Crystal	Space group	System	Functional	Remark	Result
IrNi5	P-62m, No. 189	(10-10) surface, 3.8 Å thick film	r2SCAN	-	computed energy gap 0.00 eV
Al3N2O6Sc3	C2/m, No. 12	substitutional tin impurity at the scandium site (4-fold site), 1 out of 6	r²SCAN+rVV10	doubtful: the moment doesn't fit the electron count, so bands are partly filled on this k-mesh	total spin magnetic moment of the cell 0.875 μ_B; largest atomic spin magnetic moment 0.141 μ_B
NaO3	Imm2	(110) surface, 13.4 Å film	LDA	doubtful: it includes the strain energy of another functional's geometry	γ_surf 0.20 J/m²
Cr9MoW3	R3m, No. 160	-	r2SCAN	-	electronic density of states near the Fermi level (within about 0.4 eV) 1.050 states/eV per atom; E_mix (ref. W4Cr9 and Mo4Cr9, both R-3m) -1.457 meV atom⁻¹
AgPRuSr	P4/nmm, No. 129	neutral strontium vacancy, 32-atom host supercell	PBEsol+DMFT	-	largest lasting magnetic moment of any d shell in the paramagnetic regime 0.033 μ_B; maximum instantaneous local moment of a d shell 1.431 μ_B
AgCo5Ti4	P4/mmm, No. 123	(110) surface, 8.4 Å thick film	HSE06	-	electronic density of states near the Fermi level (within about 0.2 eV) 0.415 states/eV per atom
Ni3Ti-type Pd3Ti	-	substitutional bismuth impurity at the titanium site (site 2 of 2), 1 out of 12	HSE06	-	electronic density of states near the Fermi level (within about 0.4 eV) 0.279 states/eV per atom
Al2CuPt3	P4/mmm, No. 123	neutral copper-on-aluminum antisite, 24-atom cell, chemical potentials of the pure elements	MACE-MPA-0 (machine-learned potential)	-	formation energy E_f 1.19 eV
CrTe8Ti3	R-3m, No. 166	neutral tellurium vacancy (next to 1 Cr and 2 Ti), 24-atom host supercell	HSE12s	-	total spin magnetic moment of the cell 6.502 μ_B; largest atomic spin magnetic moment 3.779 μ_B
Zr4RuAlC2	P-6m2	(11-20) surface, 8.1 Å film	r2SCAN	-	work function φ 3.09 eV
CuSc3	Immm, No. 71	(010) surface, 7.1 Å thick film	r2SCAN	-	average nearest-neighbor distance ⟨d_NN⟩ 2.712 Å; slab thickness between the outermost nuclei 5.217 Å; minimum atomic pair distance r_min 2.657 Å
AgGa2Pt3	P4/mmm, No. 123	(110) surface, 4.0 Å thick film	PBEsol	-	work function φ 4.83 eV
Au4Ag2Cd2Sn	C2/m	-	r2SCAN	-	average bond length from Cd to its 11 closest atoms 2.950 Å; average bond length from Sn to its 11 closest atoms 3.031 Å
NbO8TaTi2	Immm, No. 71	(010) surface, 9.9 Å thick film	PBEsol+DMFT	-	largest lasting magnetic moment of any d shell in the paramagnetic regime 1.167 μ_B; maximum instantaneous local moment of a d shell 1.752 μ_B
Sb2Se2Te	R3m	Cl substituting for Te, 1 in 7	r²SCAN+rVV10	-	substitution energy -0.28 eV
ILi2O6Y	R-3, No. 148	-	r2SCAN	-	atomic volume 11.6 Å^3/atom